DFT results

According to r²SCAN, orthorhombic TiNb₃Si₂ (titanium niobium silicide) [No. 42] has a DOS near E_F (about ±0.4 eV) of 0.646 states/eV per atom and a mixing enthalpy with respect to I4/mcm Ti₂Si and I4/mcm Nb₂Si of -13.89 meV/atom.